Calculated properties

[SG4] BaAuIn [P6̄m2, No. 187]: ΔHf = -0.54 eV/atom